{"compound": "cuprite Cu2O", "system": "Ga atom occupying a Cu lattice site", "method": "HSE06", "remark": "a further charge may be stable", "most positive thermodynamically stable charge state [e]": 1, "minimum stable charge state [e]": 0.00}
{"compound": "Hf_Mo–V_Te complex in free-standing monolayer 2H-MoTe2", "method": "HSE06", "remark": "such sites, shapes and spins missed their lab check", "nearest-neighbour Hf–Te distance in charge state -1 [angstrom]": 2.79, "Bader charge on Hf (q = -1) [e]": 1.61, "nearest-neighbour Hf–Te distance in charge state -2 [angstrom]": 2.81, "Bader charge on Hf (q = -2) [e]": 1.63}
{"compound": "Au vacancy on Al-terminated fluorite AuAl2(111)", "system": "ideal cut, lowest-energy termination", "method": "PBEsol", "remark": "not checked against measurements; its lowest form is Al vacancy plus Al on Au's site; this ideal face wouldn't be stable in equilibrium", "300 °C effective formation energy referred to the bulk crystal at stoichiometry [eV]": 1.12}
{"compound": "the gas-phase dissociative ionization e⁻ + Zr(OMe)4(CO) → Zr(OMe)3(CO)⁺ + OCH3 + 2 e⁻", "method": "r2SCAN-D4//ωB97X-D3(BJ)", "remark": "not checked against measurements", "thermochemical threshold at 0 K [eV]": 9.61}
{"compound": "Bi-doped polar orthorhombic Hf0.5Zr0.5O2 (Pca2₁) with Bi on 12.5% of cation sites and charge-compensating vacancies on 3.12% of O sites", "system": "stress-free, one quasi-random Hf14Zr14Bi4O62 cell, lowest unconstrained path found for polarization reversal in 32 formula units", "method": "HSE06 on r2SCAN+rVV10 geometries", "calculated E_gap (at the transition state) [eV]": 3.74}
{"compound": "Sm-doped polar orthorhombic HfO2 (Pca2₁) with Sm on 12.5% of cation sites and charge-compensating vacancies on 3.12% of O sites", "system": "stress-free, one quasi-random Hf28Sm4O62 cell, uniform polarization reversal with oxygen crossing the cation planes, through Pbcm", "method": "PBEsol", "remark": "the same calculation in r2SCAN+rVV10 missed its lab check; real films switch at far lower fields", "E_c,int from the path's maximum slope, forward direction [MV/cm]": 21.9, "E_c (intrinsic, max. path slope, backward) [MV/cm]": 29.8}
{"compound": "β-Si3N4", "space_group": "P63/m", "system": "Au atom occupying a Si lattice site, charge -2, spin 1/2, about C1 symmetry, nucleus: Si with 4 N at 1.66 to 1.75 Å, 3.17 Å from the atom with the most spin", "method": "r2SCAN on HSE06 geometries", "N↑ − N↓ in the atom's Voronoi cell [electrons]": 0.003}
{"compound": "Cu(acac) adsorbed on Al-terminated θ-CuAl2(001) precovered with 10.9 O per nm²", "system": "1.83 nm² cell, acac: acetylacetonate", "method": "r2SCAN+rVV10//rev-vdW-DF2", "remark": "the same calculation in rev-vdW-DF2 missed its lab check on clean surfaces; the surface itself rearranges; a bond is so stretched that an adsorbate may be little more than its pieces; the layer rearranges into a higher form than its reference, and a lower one may exist; an adsorbed state may be short-lived; the layer has a lower arrangement that the search missed", "E_form using solid Cu and CH4, H2O and H2 gases as references [eV]": 3.89}
{"compound": "67° (1 -2 0)/(-1 -4 2) asymmetric grain boundary in MnP-type RhSi", "method": "LAK + Landauer transport", "remark": "the same calculation in r2SCAN missed its lab check on pure metals' clean boundaries", "AR [fΩ m²]": 5.28, "1 − T̄ for electrons incident from the (1 -2 0) grain (T̄ = mean transmission probability) [%]": 64.0, "1 − T̄ for electrons incident from the (-1 -4 2) grain (T̄ = mean transmission probability) [%]": 65.2, "Landauer–Büttiker conductance per unit area [×10¹⁵ S/m²]": 0.1224}
{"compound": "GaInZnO4", "space_group": "R3m", "system": "P atom occupying an O lattice site, ordered model, (3 Ga + 1 Zn)-coordinated O site, charge +1, P relaxed off the site, no free-carrier scattering, 1e20 defects/cm³, averaged over directions", "method": "PBEsol (partly with r2SCAN force constants) + T-matrix and Boltzmann transport", "remark": "the same calculation in r2SCAN missed its lab check on dopants that give free carriers; the defect's scattering is probably a little low; the real, disordered material conducts heat much less well; probably a little high, from the phonon mesh", "reduction in lattice thermal conductivity at 300 K [%]": 24, "300 K thermal resistivity rise due to defects [m K/kW]": 14}
{"compound": "amorphous In2O3", "system": "In atom (with a share of the trapped electrons; neighbours O at 2.08, 2.13, 2.17 and 2.59 Å; nearest metal In at 2.89 Å; 1.43 Å from the defect) at an O vacancy holding one H (charge -1; as H on metal; the missing O was bonded to 3 In; nearest metals In at 1.4 Å, In at 1.9 Å, In at 2.3 Å, In at 3.1 Å and In at 3.8 Å)", "method": "LAK on r2SCAN geometries", "remark": "such values missed their lab check, which had only other elements; a learned potential made the glass; metals trap two of the electrons, and in HSE06 such forms are almost never as stable as charge +1", "¹¹⁵In C_Q [MHz]": 247, "quadrupole asymmetry parameter η": 0.76}
{"compound": "amorphous InGaZnO_x (In/Ga/Zn molar ratio 1/2/1)", "system": "In atom (bonded to 6 O; 2.62 Å from the defect) at interstitial H (charge -1; as a hydroxyl; nearest metals In at 2.6 Å, Ga at 2.6 Å, In at 2.6 Å, Ga at 2.9 Å and Ga at 3.3 Å)", "method": "r2SCAN", "remark": "not checked against measurements; a learned potential made the glass; metals trap two of the electrons, and in HSE06 such forms are almost never as stable as charge +1; includes a lasting rearrangement of the glass; without the cell's charged background, about 0.2 eV higher per unit of positive charge; with the core hole its sign may differ", "initial-state In 1s core-level binding energy shift relative to the In average in the defect-free film [eV]": -0.79, "In 1s binding energy shift in the initial-state approximation, relative to the same atom without the defect [eV]": -0.05}
{"compound": "GaAs", "space_group": "F-43m", "system": "Mg dopant on the Ga sublattice at the As-core Lomer dislocation (pure edge), Burgers vector 1/2⟨110⟩, line along ⟨110⟩, glide plane (001), core structure: 5/7 ring, one defect per 16.0 Å of line", "method": "dielectric-dependent r2SCAN hybrid on r2SCAN geometries", "remark": "the same calculation in r2SCAN missed its lab check in Si; includes the potential of a charged line, which depends on the cell; the crystal between the cell's cores is strongly sheared", "binding energy to the dislocation in charge state -1 (positive = attractive) [eV]": 1.28}
{"compound": "Be–Sc pair (neutral atoms, isolated)", "system": "lowest electronic state found, relative to the separate atoms", "method": "scalar-relativistic r2SCAN", "remark": "not checked against measurements", "V(r = 0.7 Å) [eV]": 95.44, "V(r = 0.8 Å) [eV]": 59.65, "V(r = 0.9 Å) [eV]": 36.98, "V(r = 1 Å) [eV]": 23.13, "V(r = 1.1 Å) [eV]": 14.84, "V(r = 1.2 Å) [eV]": 9.905}
{"compound": "a-HfO2 slab with 6.7 surface OH per nm²", "system": "reaction O-[C4H12NSi]* + HfCp(NMe2)3 → O-Hf(C5H5)(NMe2)2* + [C4H12NSi]NMe2 (HfCp(NMe2)3 = (cyclopentadienyl)tris(dimethylamido)hafnium) at a full inhibitor layer of bis(dimethylamino)dimethylsilane (bound by SiMe2(NMe2)2 + H* → SiC4H12N* + C2H7N; 1.7 per nm²), less one molecule per cell,, 1.19 nm² cell, gas at 10 Pa", "method": "transition-state theory on r2SCAN+rVV10", "remark": "not checked against measurements; from a constrained structure, not a true saddle; one patch of a glass that a learned potential made; with estimated vibrations", "log10 of the net rate per site in s⁻¹ at 150 °C, ignoring competing reactions": -15.2, "log10 of the net rate per site in s⁻¹ at 250 °C, ignoring competing reactions": -13.0, "log10 of the net rate per site in s⁻¹ at 350 °C, ignoring competing reactions": -12.1}
{"compound": "gaseous Ru(O2CH)2", "system": "name: bis(formato)ruthenium", "method": "ωB97M-V without VV10//ωB97X-D3(BJ)", "remark": "not checked against measurements", "static isotropic electronic polarizability α_iso [Å3]": 9.80}